With r2SCAN on r2SCAN+rVV10 geometries, we obtain for a free-standing (011) film of 7 cation layers cut from polar orthorhombic (Pca21) ZrO2 (polar axis c, bare) (remark: not checked against measurements; includes the effect of the field from its faces' net charge; it may have no barrier to the lower form; only metastable) an excess energy per surface area (mean of both faces, relative to the crystal) of 1.709 J/m² and an energy relative to the bulk monoclinic (P21/c) phase of 626.6 meV per cation. Calculations on a free-standing (101) film of 8 cation layers cut from polar orthorhombic (Pca21) HfO2 (polar axis c, with 1 × (3 O replaced by 2 N) on each face per 36 Å² cell, faces named by its polarization as cut) with r2SCAN on r2SCAN+rVV10 geometries (remark: not checked against measurements; the film left that phase as it relaxed, and what it became depends on the search) yield an excess energy per surface area (mean of both faces, relative to the crystal and free NH3 and H2O at 0 K) of 3.808 J/m², an energy relative to the bulk monoclinic (P21/c) phase and free NH3 and H2O at 0 K of 1143.1 meV per cation, an energy change from the bare film (per 3 O replaced by 2 N, taking up NH3 and giving off H2O, negative if favorable) of 3.885 eV and a vacuum level at the polarization's positive face minus that at its negative face of 0.01 eV. Calculations on a substrate-free Hf₀.₅Zr₀.₅O₂ film with a thickness of 6 cation layers, cut parallel to the (001) plane of the polar Pca21 crystal (polar axis c, Hf and Zr in alternate planes, with 2 × (O added as a peroxide) on each face per 26 Å² cell, faces named by its polarization as cut) with HSE06 on r2SCAN+rVV10 geometries (remark: not checked against measurements; the film left that phase as it relaxed, and what it became depends on the search) yield an excess energy per surface area (mean of both faces, relative to the crystal and free O2 at 0 K) of 2.018 J/m², an energy relative to the bulk monoclinic (P21/c) phase and free O2 at 0 K of 622.2 meV per cation and a vacuum level at the polarization's positive face minus that at its negative face of -1.14 eV.